Simulation summary

r2SCAN meta-GGA gives Na₄Zn₂FeCuF₁₂ (Cm, no. 8) (remark: doubtful: it includes the strain energy of another functional's geometry) a Na₂ZnFeF₆–Na₂ZnCuF₆ mixing energy (Amm2 endmembers as reference) of -20.24 meV atom⁻¹.